Calculated properties

DFT-HSE06 predicts that a N-on-Ga antisite in wurtzite gallium nitride (space group P6_3mc) (charge -1, spin 1/2, about Cs symmetry, nucleus: Ga with 4 N at 1.91 to 1.98 Å, 3.0 Å from the atom with the most spin, mean of 2 alike) (remark: the isotropic part lacks core polarization) has a ⁶⁹Ga A-tensor eigenvalue of least magnitude of 56.4 MHz, a ⁶⁹Ga principal hyperfine coupling constant (second largest in magnitude) of 56.8 MHz and a gallium-69 hyperfine parameter along the principal axis of strongest coupling of 70.8 MHz.